DFT results

1. amorphous InGaZnO4 (cooled at 3 K/ps), O atom (bonded to 2 In, 1 Ga and 1 Zn; 2.51 Å from the defect) at an O vacancy holding two H (charge 0; as two H on metals; the missing O was bonded to 2 In, 1 Ga and 1 Zn; nearest metals Ga at 1.7 Å, Zn at 2.0 Å, In at 2.2 Å, In at 2.6 Å and Zn at 3.3 Å): HSE06 on r2SCAN geometries (remark: such values missed their lab check; a learned potential made the glass) ¹⁷O quadrupolar coupling constant C_Q 2.36 MHz